HSE06//r²SCAN+rVV10 run on Ge(111)–Cl (one Cl per surface Ge) after uptake of 7.2 O per nm², reaction H2O(g) → O(surface) + H2(g), 1.25 nm² surface cell (remark: r2SCAN+rVV10 missed its lab check on metals; a rebuilt layer, which a real surface needn't reach) finished: mean ΔE_rxn from zero up to this coverage = 0.58 eV
RPA@PBEsol//r²SCAN+rVV10 run on GaN(0001) with 7.6 × 10¹⁴ HF/cm² adsorbed on an initial termination of 75% Ga–NH2 and 25% Ga–NH3, reaction HF(g) → HF(surface, split or whole), 1.05 nm² surface cell (remark: not checked against measurements; the polar slab has an unscreened field) finished: mean ΔE_rxn from zero up to this coverage = -1.22 eV
r²SCAN+rVV10 run on N-covered Si(100) at 3.4 N atoms/nm², starting from the clean p(2×2) buckled-dimer surface, reaction N(g) → N(surface), 1.18 nm² surface cell (remark: this method missed its lab check on metals; a rebuilt layer, which a real surface needn't reach) finished: mean ΔE_rxn from zero up to this coverage = -6.24 eV
rev-vdW-DF2//r²SCAN+rVV10 run on N/Rh(111) with 5.4 N atoms nm⁻² adsorbed on the originally clean surface, reaction NH3(g) → N(surface) + 3/2 H2(g), 0.75 nm² surface cell (remark: r2SCAN+rVV10 missed its lab check; r2SCAN+rVV10's magnetism here may be an artefact) finished: mean ΔE_rxn from zero up to this coverage = 0.49 eV